Simulation summary

Within PBEsol + SOC, pyrite CuTe2 is found to have a root mean square Fermi speed of 0.42 ×10⁶ m/s, a coupling weighted logarithmic mean phonon energy of 9.6 meV, a coupling weighted root mean square phonon energy of 11 meV, a lambda times mean square phonon energy of 63 meV², a phonon energy below which half of lambda lies of 9.0 meV and a highest phonon energy of 18 meV.

Within DFT (r2SCAN), Ba2IrNbO6 [Fm-3m] is found to have a mean on site force constant (Ba) of 116 N/m, a mean on site force constant (Ir) of 492 N/m, a mean on site force constant (Nb) of 449 N/m and a mean on site force constant (O) of 198 N/m.

Ba1 H3 Na1 Pd1 [P6_3/mmc, no. 194] was studied in DFT (r2SCAN) (remark: without LO-TO splitting), where its highest zone-center phonon frequency equals 1564 cm⁻¹.

N-type carriers in Fe1 P4 Ru1 [P2/m, no. 10] was studied in r2SCAN + SOC (remark: The undoped crystal's own electrons and holes change the coefficient by 10 μV/K or more up to 10¹⁹ per cm³ at 600 K and up to 10²⁰ at 900 K, and the second set's often at heavier doping and lower temperature too. Those values, of which some even have their sign reversed, hang on the gap, and on giving electrons and holes the same relaxation time. r2SCAN usually makes a gap too narrow. HSE06 gives these bands a gap of 1.11 eV), where its Seebeck coefficient at 900 K (doping 1e+18 per cm³) equals 54 μV/K, its Seebeck coefficient at 900 K (doping 1e+19 per cm³) equals -17 μV/K, its Seebeck coefficient at 900 K (doping 1e+20 per cm³) equals -296 μV/K and its Seebeck coefficient at 900 K (doping 1e+21 per cm³) equals -180 μV/K.